r2SCAN+rVV10 run on NH2/NH-terminated β-Si3N4(10-10) (4.5/4.5 per nm²) after swapping 0.8 NH2 per nm² for Br, surface unit cell of 1.32 nm² (remark: from a provisional projection) finished: avg. ICOHP (Si–N back bonds, intact), before modification, surface Si binding 1 added Br = -8.15 eV, mean ICOHP of the intact Si–N back bonds after modification, for surface Si bonded to 1 added Br = -8.33 eV